DFT results

crystal, space group, theory, calculated band-gap energy [eV]
Sn2SSe2Te, "P3m1, no. 156", r2SCAN+D3(BJ), 0.0